Calculated properties

r2SCAN ΔSCF predicts that an In atom (with a share of the trapped electrons; neighbours O at 2.07, 2.17 and 2.19 Å; nearest metal Ga at 2.66 Å; 1.62 Å from the defect) at an O vacancy (charge 0; the missing O was bonded to 1 In, 1 Ga and 1 Zn; nearest metals In at 1.6 Å, Ga at 1.7 Å, Zn at 2.2 Å, Zn at 3.0 Å and Ga at 3.6 Å) in amorphous-phase InGaZnO4 (remark: not checked against measurements; a learned potential made the glass) has an In 3d BE shift vs. mean In BE of the defect-free film of 0.17 eV.